Computed values

Compound, Space group, System, Functional, Result
ordered Ge0.2Si0.8C, Cm, constrained to the SnSi4C5 lattice, HSE06@PBE, calculated smallest direct gap 2.948 eV
Ti2NbB4, Immm, -, GGA-PBEsol, reflectance at 589 nm 51.33 %; refractive index at 589 nm 3.511; refractive index at 193 nm 2.029; extinction coefficient at 193 nm 2.346